Calculated properties

compound	space group	functional	gap slope with pressure [meV/GPa]	calculated gap slope with log volume [eV]	calculated least direct gap slope with log volume [eV]	log moment slope with log volume	hydrostatic bulk modulus [GPa]
trigonal gadolinium tin iodide (Gd2SnI2)	P-3m1, no. 164	r2SCAN+rVV10	-103	2.32	1.93	0.00	22.5